Simulation summary

Task: estimate the BLYP result for NbPd₂(010) surface (space group Immm) (7.8 Å film) (remark: doubtful: it includes the strain energy of another functional's geometry).
Answer: surface energy 1.74 J/m²